Relaxed structures from a DFT study of interstitial H near the interface of Al2O3 on Ge(001)

They can include metastable forms and reference structures, such as a clean host or a free molecule. Learned potentials proposed many of the starting structures, and made any amorphous part.

A periodic cell (Al52Ge96H5O90, charge -1), relaxed in r2SCAN:
243
Lattice="11.3521 0 0 0 11.3521 0 0.9681 0.4424 29.8057" pbc="T T T"
O 8.529 8.687 0.08
Ge 5.527 10.664 0.153
Ge 7.604 1.431 0.426
Ge 4.377 4.189 0.485
Ge 2.101 1.858 0.566
Ge 10.59 4.873 0.709
Ge 1.073 6.537 0.807
Ge 7.452 7.386 0.832
Ge 9.887 9.663 0.872
H 5.514 0.399 1.249
Ge 5.944 2.8 1.817
Ge 5.781 8.804 1.833
Ge 0.277 3.002 1.874
Ge 3.279 11.362 1.894
Ge 3.046 5.704 1.962
Ge 8.723 0.056 2.094
Ge 8.815 5.787 2.097
Ge 0.207 8.435 2.114
Ge 10.201 1.564 3.345
Ge 7.25 4.341 3.304
Ge 4.401 7.288 3.274
Ge 1.595 10.144 3.309
Ge 4.485 1.522 3.425
Ge 1.685 4.294 3.457
Ge 7.25 10.016 3.455
Ge 10.112 7.2 3.616
Ge 5.857 5.838 4.713
Ge 2.996 8.684 4.749
Ge 0.198 0.132 4.814
Ge 8.714 2.963 4.758
Ge 5.898 0.138 4.854
Ge 3.103 2.93 4.873
Ge 0.251 5.739 4.873
Ge 8.682 8.658 4.923
Ge 7.336 1.544 6.248
Ge 10.146 4.341 6.237
Ge 4.489 4.421 6.226
Ge 1.642 7.235 6.236
Ge 4.462 10.043 6.213
Ge 1.655 1.51 6.26
Ge 7.273 7.182 6.253
Ge 10.133 10.097 6.277
Ge 5.909 2.985 7.643
Ge 8.742 5.78 7.649
Ge 8.736 0.149 7.704
Ge 11.57 2.941 7.661
Ge 3.068 5.821 7.657
Ge 5.872 8.636 7.653
Ge 11.556 8.64 7.656
Ge 3.076 11.445 7.666
Ge 4.494 1.543 9.08
Ge 10.172 1.551 9.112
Ge 1.639 4.386 9.077
Ge 7.345 4.368 9.077
Ge 4.473 7.232 9.083
Ge 10.143 7.211 9.098
Ge 1.639 10.048 9.067
Ge 7.303 10.057 9.092
Ge 5.932 5.819 10.449
Ge 3.031 2.929 10.499
Ge 8.749 2.962 10.522
Ge 11.588 5.806 10.528
Ge 3.041 8.639 10.485
Ge 8.724 8.64 10.521
Ge 5.931 11.507 10.532
Ge 11.614 11.484 10.489
Ge 4.507 4.386 11.806
Ge 10.195 4.341 11.945
Ge 7.294 7.204 11.946
Ge 4.448 10.074 11.871
Ge 10.174 10.106 11.88
Ge 1.629 1.515 11.998
Ge 7.379 1.556 11.998
Ge 1.644 7.265 11.96
Ge 3.126 5.774 13.244
Ge 5.889 3.043 13.298
Ge 8.774 5.775 13.32
Ge 5.819 8.665 13.296
Ge 11.579 8.764 13.349
Ge 3.088 11.432 13.391
Ge 8.895 11.512 13.411
Ge 11.503 2.863 13.458
Ge 1.76 4.311 14.638
Ge 7.303 10.087 14.604
Ge 4.612 1.492 14.717
Ge 4.433 7.198 14.748
Ge 10.149 7.3 14.678
Ge 7.414 4.31 14.777
Ge 1.602 10.15 14.923
Ge 10.086 1.616 15.158
Ge 11.725 5.882 15.832
Ge 6.407 0.494 15.986
Ge 6.228 6.055 15.986
Ge 8.525 8.581 16.024
Ge 3.083 2.797 16.101
Ge 2.751 8.359 16.156
Ge 7.909 2.462 16.396
Ge 0.544 0.438 16.579
O 7.434 7.241 16.673
O 1.458 7.06 16.828
H 11.008 5.191 17.006
O 1.749 1.914 17.096
O 6.376 3.131 17.392
O 9.086 9.503 17.372
H 5.878 11.515 17.369
O 3.575 9.113 17.468
O 3.576 3.547 17.644
O 5.754 5.849 17.72
O 8.698 2.309 18.088
O 11.711 10.997 18.102
O 6.472 9.162 18.2
Al 5.246 4.221 18.403
Al 6.594 7.35 18.54
Al 1.834 3.148 18.579
Al 0.983 6.751 18.593
Al 4.777 9.178 18.69
O 1.689 5.087 18.814
Al 7.057 2.416 19.014
O 11.405 3.059 19
Al 8.348 9.375 18.989
O 5.784 1.279 19.241
O 1.271 8.316 19.204
O 10.744 6.196 19.338
O 8.136 7.575 19.385
Al 11.702 9.775 19.399
Al 9.863 2.212 19.569
O 5.061 7.68 19.579
O 6.612 3.971 19.723
O 4.367 4.765 19.84
O 10.062 9.16 19.825
O 4.456 10.395 19.93
Al 11.197 4.574 20.058
O 7.715 10.654 20.061
O 2.496 3.009 20.229
Al 6.029 11.287 20.231
Al 2.711 4.927 20.34
Al 9.783 7.435 20.326
O 8.105 1.897 20.4
O 10.255 0.69 20.58
O 9.784 3.725 20.727
O 1.36 10.691 20.714
Al 5.641 4.421 21.142
O 2.968 6.579 21.082
Al 3.102 10.473 21.103
O 1.067 4.981 21.292
Al 4.538 7.498 21.275
Al 8.528 11.66 21.399
Al 11.613 0.436 21.677
Al 8.442 3.098 21.679
O 5.665 6.123 21.699
O 11.173 7.399 21.708
O 8.786 6.978 21.817
Al 2.744 2.376 21.869
Al 1.405 6.641 21.916
O 3.471 0.647 22.026
O 3.526 8.989 22.012
O 6.29 11.529 22
O 4.611 3.273 22.068
O 6.259 8.514 22.117
O 0.98 1.894 22.318
O 7.284 4.217 22.346
Al 7.084 6.977 22.285
O 8.829 1.648 22.643
O 8.51 10.331 22.714
Al 4.933 0.602 23.076
Al 10.052 7.124 23.054
Al 6.781 9.853 23.143
O 11.269 10.896 23.183
O 2.607 3.24 23.478
O 1.724 6.764 23.577
Al 4.323 3.446 23.819
Al 3.868 9.063 23.772
O 5.132 10.374 23.874
Al 0.924 2.693 24.044
O 7.405 6.445 23.953
Al 9.755 10.268 24.043
Al 7.126 4.588 24.103
O 10.413 5.793 24.211
O 10.008 8.458 24.193
O 4.86 1.821 24.339
Al 8.88 1.808 24.38
O 10.319 2.897 24.444
O 4.459 7.584 24.372
O 5.322 4.768 24.526
O 7.385 2.774 24.589
O 2.61 10.018 24.646
Al 1.066 10.912 24.573
Al 0.81 5.943 24.709
O 7.159 9.113 24.862
O 1.363 1.235 25.039
O 0.949 4.256 25.136
O 9.01 11.546 25.091
Al 9.951 4.422 25.373
Al 4.927 6.339 25.439
Al 7.67 7.457 25.385
O 11.237 10.056 25.59
O 8.179 4.741 25.667
Al 10.743 8.246 25.948
Al 5.205 1.48 26.091
O 12.051 6.973 26.144
O 6.602 0.394 26.284
Al 7.336 3.27 26.338
Al 6.47 9.981 26.304
O 9.077 7.609 26.419
Al 3.274 10.145 26.376
O 3.756 0.575 26.473
O 6.364 6.868 26.472
O 2.846 3.105 26.623
O 3.812 5.877 26.729
Al 2.171 1.453 26.753
O 8.604 2.218 26.871
O 5.699 2.992 26.853
Al 0.985 3.878 26.911
O 10.528 4.119 27.007
O 2.796 8.496 26.954
O 4.913 9.595 26.95
Al 8.369 11.73 27
O 1.708 10.974 27.212
Al 2.187 6.829 27.277
O 12.006 2.213 27.423
O 7.93 9.913 27.39
Al 11.286 10.564 27.435
O 10.075 0.444 27.582
Al 3.527 4.334 27.629
Al 10.241 2.334 27.698
O 10.731 8.898 27.659
O 1.834 5.085 27.87
Al 9.011 8.61 27.971
Al 6.405 6.804 28.28
Al 3.93 8.622 28.425
O 6.173 5.172 28.854
O 8.032 7.375 28.896
O 7.784 0.737 29.014
O 2.582 1.365 28.972
O 2.578 7.337 28.98
Al 2.146 11.034 28.983
H 5.358 11.009 28.969
H 10.982 5.129 29.125
O 5.304 7.819 29.074
O 11.794 10.74 29.31
O 9.811 2.725 29.381
O 3.955 3.718 29.387
O 3.338 9.939 29.4

A periodic cell (Al52Ge96H5O90, charge -1), relaxed in r2SCAN:
243
Lattice="11.3521 0 0 0 11.3521 0 0.9681 0.4424 29.8057" pbc="T T T"
O 8.536 8.757 0.081
Ge 1.604 2.246 0.174
Ge 4.393 4.204 0.457
Ge 4.947 10.646 0.454
Ge 7.471 1.423 0.682
Ge 1.071 6.53 0.814
Ge 7.438 7.485 0.838
Ge 10.59 4.856 0.853
Ge 9.9 9.713 0.881
Ge 3.169 0.49 1.741
Ge 5.95 2.914 1.924
Ge 3.089 5.733 1.948
Ge 5.793 8.838 1.978
Ge 0.285 3.048 2.139
Ge 8.816 5.89 2.121
Ge 0.26 8.475 2.09
Ge 8.78 0.076 2.191
Ge 1.792 10.161 3.193
Ge 4.464 7.26 3.337
Ge 4.567 1.541 3.448
Ge 7.32 4.405 3.368
Ge 10.244 1.536 3.486
Ge 1.801 4.349 3.543
Ge 7.332 10.008 3.537
Ge 10.189 7.244 3.633
Ge 0.369 0.105 4.799
Ge 8.762 2.981 4.825
Ge 5.925 5.852 4.786
Ge 3.067 8.692 4.759
Ge 5.962 0.141 4.889
Ge 3.195 2.935 4.923
Ge 0.318 5.775 4.907
Ge 8.77 8.661 4.98
Ge 4.515 10.055 6.236
Ge 1.73 1.526 6.289
Ge 7.379 1.563 6.293
Ge 4.567 4.427 6.278
Ge 10.211 4.369 6.266
Ge 7.34 7.205 6.303
Ge 1.7 7.268 6.265
Ge 10.251 10.105 6.276
Ge 8.83 0.163 7.697
Ge 0.278 2.957 7.677
Ge 5.969 2.996 7.699
Ge 3.127 5.837 7.673
Ge 8.802 5.792 7.684
Ge 0.273 8.655 7.696
Ge 5.931 8.661 7.678
Ge 3.141 11.459 7.694
Ge 4.552 1.548 9.111
Ge 10.235 1.567 9.127
Ge 1.702 4.399 9.09
Ge 7.412 4.38 9.111
Ge 4.534 7.246 9.098
Ge 10.204 7.222 9.121
Ge 1.704 10.064 9.092
Ge 7.381 10.075 9.092
Ge 6.006 0.164 10.541
Ge 3.085 2.938 10.515
Ge 8.809 2.967 10.542
Ge 5.987 5.83 10.464
Ge 11.648 5.812 10.541
Ge 3.099 8.645 10.499
Ge 8.78 8.65 10.531
Ge 11.672 11.498 10.502
Ge 4.561 4.396 11.815
Ge 4.51 10.081 11.871
Ge 10.227 10.116 11.882
Ge 1.683 1.525 12.008
Ge 7.437 1.563 12.013
Ge 10.253 4.348 11.953
Ge 7.347 7.216 11.954
Ge 1.699 7.273 11.969
Ge 3.176 5.78 13.249
Ge 5.936 3.046 13.301
Ge 8.827 5.782 13.32
Ge 5.869 8.672 13.301
Ge 11.625 8.769 13.346
Ge 3.142 11.435 13.389
Ge 8.95 11.514 13.415
Ge 11.553 2.867 13.461
Ge 1.807 4.314 14.636
Ge 7.354 10.09 14.602
Ge 4.657 1.494 14.718
Ge 4.476 7.208 14.749
Ge 10.196 7.306 14.678
Ge 7.455 4.322 14.769
Ge 1.645 10.155 14.912
Ge 10.13 1.622 15.149
Ge 11.768 5.882 15.824
Ge 6.456 0.498 15.976
Ge 6.265 6.059 15.977
Ge 8.565 8.577 16.02
Ge 3.117 2.793 16.092
Ge 2.781 8.362 16.146
Ge 7.947 2.472 16.363
Ge 0.575 0.438 16.56
O 7.474 7.237 16.666
O 1.497 7.061 16.82
H 11.044 5.192 16.994
O 1.779 1.908 17.081
O 6.389 3.139 17.366
O 9.114 9.501 17.37
H 5.945 11.529 17.369
O 3.587 9.13 17.46
O 3.595 3.547 17.635
O 5.781 5.85 17.707
O 8.716 2.323 18.052
O 11.719 10.997 18.08
O 6.485 9.153 18.18
Al 5.259 4.223 18.384
Al 6.609 7.347 18.53
Al 1.851 3.142 18.561
Al 1.003 6.754 18.582
Al 4.794 9.177 18.676
O 1.699 5.084 18.795
Al 7.061 2.413 18.97
O 11.42 3.054 18.971
Al 8.36 9.368 18.977
O 5.785 1.281 19.21
O 1.28 8.322 19.185
O 10.761 6.201 19.322
O 8.15 7.573 19.374
Al 11.708 9.777 19.378
Al 9.876 2.212 19.529
O 5.068 7.677 19.562
O 6.62 3.957 19.715
O 4.377 4.772 19.815
O 10.073 9.158 19.826
O 4.466 10.396 19.913
Al 11.207 4.571 20.025
O 7.715 10.654 20.03
O 2.505 3.003 20.211
Al 6.032 11.294 20.207
O 8.115 1.885 20.341
Al 2.72 4.919 20.32
Al 9.795 7.43 20.317
O 10.27 0.689 20.544
O 9.778 3.731 20.675
O 1.369 10.696 20.685
Al 5.637 4.423 21.125
O 2.964 6.571 21.064
Al 3.107 10.475 21.077
O 1.071 4.957 21.268
Al 4.535 7.494 21.254
Al 8.545 11.657 21.346
Al 11.627 0.439 21.646
Al 8.42 3.11 21.607
O 5.663 6.123 21.685
O 11.179 7.372 21.713
O 8.784 6.966 21.798
Al 2.735 2.388 21.864
Al 1.408 6.602 21.918
O 3.464 0.652 22
O 4.58 3.297 22.048
O 3.521 8.985 21.985
O 6.285 11.531 21.976
O 6.261 8.512 22.09
O 0.978 1.894 22.308
O 7.273 4.211 22.323
Al 7.082 6.975 22.272
O 8.825 1.659 22.568
O 8.511 10.328 22.666
Al 4.924 0.601 23.048
Al 10.04 7.094 23.045
Al 6.774 9.856 23.111
O 11.282 10.884 23.144
O 2.59 3.248 23.488
O 1.751 6.668 23.575
Al 3.862 9.063 23.744
Al 4.313 3.457 23.802
O 5.12 10.373 23.841
O 7.412 6.437 23.939
Al 0.913 2.676 24.049
Al 9.772 10.245 23.967
Al 7.129 4.579 24.088
O 10.389 5.772 24.204
O 9.996 8.449 24.162
O 4.848 1.826 24.297
Al 8.872 1.82 24.285
O 4.467 7.594 24.349
O 10.302 2.872 24.414
O 5.322 4.772 24.506
O 7.385 2.757 24.552
O 2.591 9.995 24.622
Al 1.059 10.908 24.557
Al 12.135 5.917 24.711
O 7.143 9.105 24.828
O 1.353 1.221 25.039
O 9.026 11.552 24.987
O 0.856 4.226 25.161
Al 9.958 4.382 25.377
Al 4.925 6.346 25.418
Al 7.664 7.457 25.369
O 11.207 10.073 25.568
O 8.177 4.704 25.655
Al 10.715 8.27 25.928
Al 5.191 1.456 26.043
O 12.013 7.02 26.084
O 6.586 11.707 26.165
Al 7.32 3.233 26.315
Al 6.428 9.951 26.276
O 3.738 0.56 26.417
O 9.059 7.635 26.41
Al 3.254 10.134 26.351
O 6.364 6.867 26.461
O 2.749 3.102 26.673
O 3.785 5.913 26.685
Al 8.394 11.654 26.73
Al 2.155 1.419 26.8
O 5.681 2.961 26.795
O 8.52 2.125 26.886
Al 0.904 3.811 26.943
O 4.883 9.572 26.94
O 10.447 4.033 27.042
O 2.757 8.51 26.958
Al 2.113 6.87 27.236
O 1.707 10.93 27.211
O 7.921 9.941 27.318
O 11.909 2.111 27.414
Al 11.275 10.573 27.441
Al 3.417 4.417 27.576
O 9.969 11.713 27.592
O 1.728 5.162 27.729
O 10.727 8.906 27.651
Al 10.133 2.251 27.756
Al 8.998 8.662 27.958
Al 6.421 6.795 28.277
Al 3.886 8.58 28.429
O 2.695 1.295 28.872
O 6.317 5.17 28.902
O 8.01 7.465 28.905
H 5.602 10.478 28.917
O 2.528 7.304 28.964
O 5.244 7.737 29.05
Al 2.165 11.002 28.991
H 1.527 3.439 29.135
O 3.937 3.881 29.291
H 11.044 4.942 29.278
O 11.792 10.802 29.309
O 9.608 2.577 29.42
O 3.308 9.87 29.466
O 7.325 0.731 29.677

A periodic cell (Al52Ge96H5O90, charge -1), relaxed in r2SCAN:
243
Lattice="11.3521 0 0 0 11.3521 0 0.9681 0.4424 29.8057" pbc="T T T"
O 8.581 8.738 0.123
Ge 4.462 4.293 0.32
Ge 5.009 10.429 0.534
Ge 7.445 1.377 0.724
Ge 10.662 4.732 0.775
Ge 1.124 6.438 0.786
Ge 7.524 7.399 0.82
Ge 2.002 1.626 0.928
Ge 9.942 9.688 0.905
H 3.189 2.583 0.984
Ge 5.891 2.881 1.87
Ge 3.144 5.662 1.937
Ge 0.29 2.915 2.073
Ge 8.858 5.728 2.076
Ge 0.244 8.346 2.083
Ge 5.896 8.69 2.053
Ge 3.255 11.289 2.086
Ge 8.79 11.378 2.209
Ge 7.306 4.296 3.349
Ge 4.47 7.169 3.381
Ge 1.725 9.872 3.394
Ge 4.592 1.468 3.467
Ge 10.251 1.482 3.49
Ge 1.791 4.268 3.488
Ge 10.164 7.129 3.617
Ge 7.368 9.953 3.576
Ge 8.759 2.907 4.831
Ge 5.946 5.76 4.792
Ge 0.352 11.384 4.834
Ge 5.974 0.075 4.919
Ge 3.173 2.86 4.904
Ge 0.316 5.679 4.891
Ge 3.096 8.522 4.89
Ge 8.781 8.568 4.992
Ge 1.736 1.453 6.301
Ge 7.396 1.49 6.315
Ge 4.567 4.336 6.27
Ge 10.207 4.294 6.27
Ge 1.691 7.122 6.323
Ge 7.341 7.127 6.316
Ge 4.526 9.987 6.271
Ge 10.251 10.015 6.299
Ge 0.276 2.885 7.683
Ge 5.971 2.923 7.705
Ge 3.138 5.721 7.708
Ge 8.809 5.724 7.694
Ge 0.282 8.571 7.715
Ge 5.942 8.589 7.699
Ge 3.147 11.397 7.715
Ge 8.834 11.433 7.717
Ge 4.556 1.489 9.128
Ge 10.235 1.5 9.137
Ge 1.698 4.312 9.117
Ge 7.408 4.32 9.114
Ge 4.532 7.176 9.107
Ge 10.202 7.157 9.137
Ge 1.705 9.999 9.103
Ge 7.38 10.009 9.114
Ge 3.087 2.871 10.537
Ge 8.807 2.911 10.545
Ge 5.991 5.774 10.474
Ge 3.103 8.587 10.506
Ge 8.783 8.592 10.547
Ge 11.676 11.439 10.513
Ge 11.651 5.753 10.552
Ge 6.008 11.461 10.556
Ge 4.557 4.348 11.823
Ge 4.506 10.032 11.879
Ge 10.224 10.067 11.891
Ge 1.683 1.47 12.023
Ge 7.435 1.519 12.023
Ge 10.249 4.298 11.958
Ge 1.696 7.226 11.975
Ge 7.344 7.167 11.965
Ge 5.932 3.005 13.31
Ge 3.178 5.742 13.254
Ge 8.829 5.742 13.324
Ge 5.869 8.634 13.307
Ge 11.625 8.728 13.354
Ge 3.143 11.391 13.402
Ge 8.952 11.476 13.419
Ge 11.553 2.827 13.464
Ge 1.801 4.286 14.636
Ge 7.348 10.066 14.604
Ge 4.649 1.462 14.732
Ge 10.19 7.272 14.683
Ge 7.441 4.305 14.77
Ge 4.466 7.182 14.752
Ge 1.631 10.132 14.917
Ge 10.119 1.602 15.145
Ge 11.765 5.855 15.83
Ge 6.457 0.478 15.983
Ge 6.257 6.047 15.982
Ge 8.561 8.557 16.018
Ge 3.11 2.777 16.097
Ge 2.773 8.349 16.144
Ge 7.934 2.467 16.356
Ge 0.564 0.437 16.556
O 7.467 7.224 16.669
O 1.485 7.053 16.816
H 11.046 5.162 17.001
O 1.767 1.905 17.086
O 6.37 3.156 17.358
O 9.106 9.495 17.361
H 5.954 11.509 17.377
O 3.579 9.126 17.452
O 3.576 3.555 17.634
O 5.759 5.86 17.71
O 8.703 2.344 18.04
O 11.696 11.011 18.077
O 6.473 9.159 18.167
Al 5.237 4.233 18.383
Al 6.591 7.356 18.531
Al 1.839 3.16 18.558
Al 0.987 6.774 18.577
Al 4.782 9.191 18.67
O 1.683 5.104 18.796
Al 7.045 2.44 18.959
O 11.407 3.076 18.964
Al 8.341 9.383 18.965
O 5.764 1.313 19.2
O 1.264 8.344 19.174
O 10.745 6.224 19.313
O 8.133 7.589 19.371
Al 11.691 9.796 19.375
Al 9.862 2.238 19.519
O 5.055 7.699 19.566
O 6.602 3.98 19.71
O 4.36 4.794 19.813
O 10.053 9.183 19.82
O 4.452 10.423 19.896
Al 11.198 4.596 20.018
O 7.697 10.682 20.007
O 2.488 3.031 20.209
Al 6.015 11.324 20.19
O 8.1 1.914 20.326
Al 2.706 4.949 20.32
Al 9.781 7.454 20.308
O 10.255 0.716 20.532
O 9.764 3.759 20.663
O 1.355 10.727 20.674
Al 5.622 4.453 21.123
O 2.952 6.604 21.059
Al 3.095 10.516 21.064
Al 8.521 0.337 21.327
O 1.056 4.991 21.267
Al 4.522 7.532 21.263
Al 11.614 0.473 21.631
Al 8.401 3.143 21.592
O 5.65 6.155 21.679
O 11.167 7.41 21.699
O 8.772 7.004 21.792
Al 2.723 2.423 21.86
Al 1.395 6.641 21.908
O 3.456 0.691 21.989
O 4.559 3.328 22.049
O 3.503 9.034 21.98
O 6.279 11.577 21.955
O 6.249 8.55 22.071
O 0.965 1.926 22.299
O 7.255 4.243 22.311
Al 7.069 7.012 22.259
O 8.811 1.689 22.549
O 8.493 10.359 22.644
Al 4.924 0.657 23.032
Al 10.03 7.142 23.033
Al 6.759 9.889 23.1
O 11.275 10.922 23.136
O 2.563 3.294 23.481
O 1.741 6.722 23.564
Al 3.85 9.134 23.737
Al 4.287 3.501 23.804
O 5.118 10.429 23.824
O 7.396 6.476 23.925
Al 9.757 10.284 23.932
Al 0.882 2.732 24.027
Al 7.114 4.619 24.077
O 10 8.503 24.147
O 10.381 5.822 24.185
O 4.829 1.871 24.294
Al 8.867 1.86 24.263
O 4.478 7.659 24.293
O 10.297 2.913 24.379
O 7.388 2.8 24.537
O 5.302 4.819 24.487
O 2.599 10.083 24.63
Al 1.046 10.959 24.55
Al 12.126 5.97 24.698
O 7.128 9.143 24.819
O 1.312 1.282 25.039
O 9.036 11.589 24.961
O 12.163 4.28 25.158
Al 9.966 4.422 25.355
Al 4.88 6.403 25.373
Al 7.633 7.488 25.36
O 8.184 4.75 25.63
O 11.236 10.107 25.58
Al 10.7 8.323 25.914
Al 5.2 1.519 26.042
O 6.589 0.405 26.134
O 11.983 7.065 26.073
Al 7.347 3.279 26.303
Al 6.42 10.008 26.259
O 6.327 6.882 26.443
O 9.034 7.698 26.39
Al 3.247 10.216 26.373
O 3.732 0.651 26.457
O 3.63 6.001 26.532
O 2.725 3.181 26.623
Al 2.129 1.512 26.739
Al 8.411 11.698 26.698
O 5.716 3.013 26.774
O 8.535 2.156 26.868
Al 0.878 3.871 26.947
O 4.874 9.629 26.926
O 10.42 4.05 27.03
O 2.71 8.594 26.959
Al 2.073 6.927 27.215
O 1.711 11.056 27.243
O 7.919 10.01 27.304
O 11.945 2.199 27.51
Al 3.371 4.525 27.515
Al 11.296 10.604 27.453
O 10.717 8.946 27.644
O 9.996 11.754 27.56
Al 10.138 2.278 27.773
O 1.672 5.201 27.768
Al 8.992 8.733 27.936
Al 6.455 6.833 28.264
Al 3.841 8.61 28.423
O 2.47 7.368 28.948
O 8 7.586 28.88
O 4.11 4.356 29.044
O 6.686 5.295 29.045
O 5.184 7.696 28.984
H 5.593 10.374 28.973
Al 2.166 11.102 29.019
O 2.656 1.412 29.124
H 11.035 4.836 29.23
O 11.798 10.796 29.322
O 9.557 2.53 29.432
O 3.301 9.932 29.442
O 7.263 0.66 29.784
